Simulation summary

At the r²SCAN level, a (101)-oriented surface of L10-ordered MnGa (remark: on (101), next to Ga and Mn) shows a barrier to splitting gaseous N2 in r2SCAN of 2.47 eV, an energy of N2's fragments side by side in r2SCAN of 0.32 eV and a transition-state energy for splitting N2 in r2SCAN of 2.465 eV.
At the r²SCAN level, a (111)-oriented surface of Ca2MgGe2O7 in P-421m shows a surface energy of 1.05 J/m2.
According to r2SCAN+U+rVV10, hexagonal delafossite copper scandium oxide has a net moment of 0.00 μB/atom.
According to r²SCAN, SrMg6Ga2 in C2/m has a theoretical band gap of 0.00 eV.